First-principles data

A Mo atom occupying a Nb lattice site (Mo(Nb)) in Nb-Mn-Pd compound NbMnPd2 [P4/mmm, tetragonal] (substitution level 1/8) was studied in r2SCAN (remark: doubtful), where its electronic density of states near the Fermi level (within about 0.4 eV) equals 0.460 states/eV per atom, its spin polarisation of the electronic states near the Fermi level equals -76.57 %, its total spin moment per cell equals 13.84 μB and its maximum site-projected spin moment equals 3.588 μB.
Within r2SCAN+D3(BJ), Sb substituting for Sn in Pd6SnBi2 [Cm] (1 in 4) is found to have an electronic density of states near the Fermi level (within about 0.4 eV) of 0.367 states/eV per atom.
Within PBEsol, ScZr4N (scandium zirconium nitride) [P-1, triclinic] is found to have an electronic density of states near the Fermi level (within about 0.4 eV) of 0.971 states/eV per atom.
Within LDA, the Ta-Pt compound TaPt4 [C2/m, monoclinic] is found to have an electronic density of states near the Fermi level (within about 0.4 eV) of 0.984 states/eV per atom.